Calculated properties

RPBE + transition-state theory with r²SCAN vibrations predicts that PdAl (P213) (0.2 at.% Al-rich) (remark: the same calculation in r2SCAN missed its lab check on diffusion in compounds) has a -d ln D/d(1/k_BT) at 300 °C, D being the net-transport (not tracer) diffusivity of Pd of 2.51 eV, a base-10 logarithm of the net-transport diffusion coefficient of palladium, as distinct from its tracer value, in cm²/s at 100 °C of -35.8, a base-10 logarithm of the net-transport diffusion coefficient of palladium, as distinct from its tracer value, in cm²/s at 300 °C of -23.9 and a base-10 logarithm of the net-transport diffusion coefficient of palladium, as distinct from its tracer value, in cm²/s at 400 °C of -20.7.

PBEsol + transition-state theory with r²SCAN vibrations gives palladium monosilicide (PdSi) (Pnma) (0.2 at.% Pd-rich) (remark: the same calculation in r2SCAN missed its lab check on diffusion in compounds; a lower path may exist) an E_a of the net-transport (non-tracer) diffusivity of Pd along a at 300 °C of 1.54 eV, a base-10 logarithm of the net-transport diffusion coefficient of palladium along [100], as distinct from its tracer value, in cm²/s at 100 °C of -26.3, a base-10 logarithm of the net-transport diffusion coefficient of palladium along [100], as distinct from its tracer value, in cm²/s at 300 °C of -19.0 and a base-10 logarithm of the net-transport diffusion coefficient of palladium along [100], as distinct from its tracer value, in cm²/s at 400 °C of -17.0.